At the GGA-PBEsol level, YGaPb in F-43m shows a formation energy of -0.2 eV/atom.

According to optB86b-vdW, Rb2PdF6 in Fm-3m (remark: doubtful: it includes the strain energy of another functional's geometry) has a formation energy of -2.3 eV/atom.

According to WC, V3MoAl2N2 in P3m1 (remark: doubtful: it includes the strain energy of another functional's geometry) has a formation energy of -0.7 eV/atom.

At the GGA-PBEsol level, Ni3Pd in P63/mmc shows a formation energy of 0.1 eV/atom.

According to PET-OMAD-S (machine-learned potential), AuCuAl2 in P2/m has a formation energy of -0.2 eV/atom.

At the r2SCAN meta-GGA level, Al3PAs2 in P3m1 (remark: doubtful: it includes the strain energy of another functional's geometry) shows a formation energy of -0.7 eV/atom.

At the r2SCAN meta-GGA level, ordered Mo0.5W0.5N in P-6m2 shows a formation energy of -0.3 eV/atom.

According to GGA-PBEsol, Li2CuGe in F-43m has a formation energy of -0.3 eV/atom.

At the r2SCAN meta-GGA level, RhPtNiAl3 in P4mm shows a formation energy of -0.9 eV/atom.

According to r2SCAN meta-GGA, Pt2In3 in P-3m1 has a formation energy of -0.6 eV/atom.

According to DFT-LDA, HfTaC2 in P4/mmm has a formation energy of -0.9 eV/atom.

At the MACE-MPA-0 (machine-learned potential) level, ZrNbC2 in P4/mmm (1 + 1 superlattice) shows a formation energy of -0.7 eV/atom.

At the PET-OMAD-S (machine-learned potential) level, Hf2Au in I4/mmm shows a formation energy of -0.5 eV/atom.

According to GGA-PBEsol, Sb2AlP3 in I-4m2 has a formation energy of 0.1 eV/atom.

At the DFT-LDA level, Ru3Ni in P-6m2 shows a formation energy of 0.1 eV/atom.

At the AM05 level, cubic CsK2Sb shows a formation energy of -0.5 eV/atom.